At the r²SCAN level, BiSbV₂O₈ in P2 shows a ρ_calc of 4.831 g/cm3, a ⟨dNN⟩ of 1.767 Å, a unit-cell parameter a of 5.268 Å, a lattice parameter b of 5.634 Å, a lattice parameter c of 6.562 Å and a conventional unit cell angle β of 98.36 deg.
According to HSE06, φ-AgIn₂ (at 0.5 GPa) has a lowest q = 0 optical phonon frequency ν_opt (minus sign if imaginary) of 53.15 1/cm.
According to LDA (VWN), ordered Ta₀.₅Nb₂.₅Ru in I4/mmm has an average DOS within approximately ±0.2 eV of the Fermi level of 0.641 states/eV per atom.
At the PET-OMAD-S+D3(BJ) (machine-learned potential) level, BaSeSO₆ in R3 (-0.8% biaxial strain in the (0001) plane) (remark: without LO-TO splitting) shows an ω_max(Γ) of 1223 1/cm.
According to SOGGA11-X, ordered Ge₀.₂₅Si₀.₇₅ in P-6m2 (-3% biaxial strain in the (0001) plane, other dimensions held) has a calculated energy gap of 2.58 eV.
At the PBEsol level, TaPt₂ in Immm (at 3 GPa) (remark: without LO-TO splitting) shows an ω_max(Γ) of 177 1/cm.
According to PBEsol, TaZrSi₄ in Cm (remark: without LO-TO splitting) has an ω_max(Γ) of 386 1/cm.
At the HSE06 level, HfRh₂Pd in P4/mmm shows a ΔHf of -0.91 eV atom⁻¹.